Simulation summary

We ran DFT (r2SCAN) on titanium zinc germanide (Ti4ZnGe7) (I-4m2) and found that its enthalpy of formation is -0.41 eV atom⁻¹.

When scandium indium telluride (ScInTe3) (Cmc21) is calculated with optB86b-vdW, the enthalpy of formation is -0.74 eV atom⁻¹.

When Y15ScAu16 intermetallic (Fm-3m) is calculated with DFT (r2SCAN), the enthalpy of formation is -0.91 eV atom⁻¹.

We ran DFT (r2SCAN) on silver iridium oxide (Ag2IrO4) (C2/m) and found that its enthalpy of formation is -0.50 eV atom⁻¹.